ZrTaNb2N4 (space group Pmm2) by LAK -> density of states N(E) averaged over approximately EF ± 0.2 eV 0.347 states/eV per atom
Al2Mo (space group P2/m) by MS2 -> density of states N(E) averaged over approximately EF ± 0.2 eV 0.677 states/eV per atom
Co3CuAl2 (space group P4mm), -1.5% biaxial strain in the (001) plane by DFT-LDA -> density of states N(E) averaged over approximately EF ± 0.2 eV 0.758 states/eV per atom, spin polarisation in the vicinity of the Fermi level -35.52 %, largest local spin magnetic moment μ_spin 1.227 Bohr magnetons
YZrPd2 (space group Amm2) by r2SCAN+SOC -> density of states N(E) averaged over approximately EF ± 0.2 eV 0.663 states/eV per atom, average Fermi velocity 3.706 10⁵ m/s
W3Ti2 (space group R-3m), biaxially strained by +1% in the (0001) plane by r²SCAN -> density of states N(E) averaged over approximately EF ± 0.2 eV 1.104 states/eV per atom, total energy per atom referenced to zero strain 3.166 meV per atom, mean in-plane normal stress in the tension-positive convention 3.027 GPa
AuPt2Zn (space group I-4m2), -3% biaxial strain in the (001) plane, other dimensions held by GGA-PBEsol -> density of states N(E) averaged over approximately EF ± 0.2 eV 0.613 states/eV per atom, average Fermi velocity 4.113 10⁵ m/s, total energy per atom referenced to zero strain 41.27 meV per atom, mean in-plane normal stress in the tension-positive convention -15.82 GPa
Ta7Al (space group Cmmm) by WC (remark: doubtful: the average over energy may be far from the value at the Fermi level itself, and can even change the other way) -> density of states N(E) averaged over approximately EF ± 0.2 eV 1.092 states/eV per atom
Al2C (space group P-3m1) by GGA-PBEsol -> density of states N(E) averaged over approximately EF ± 0.2 eV 0.321 states/eV per atom